UCu2P2O10 (space group C2/m, monoclinic), neutral V_O defect (site 1 of 4), periodic cell with 30 atoms
functional: DFT (PBEsol)
net magnetic moment of the simulation cell (spin only): 0.000 μ_B
max. atomic spin moment m_s: 0.589 μ_B

Na2HOBr (space group P21/m), neutral Na vacancy (4-fold site), 30-atom cell
functional: HSE06 hybrid DFT
remark: doubtful
net magnetic moment of the simulation cell (spin only): 1 μ_B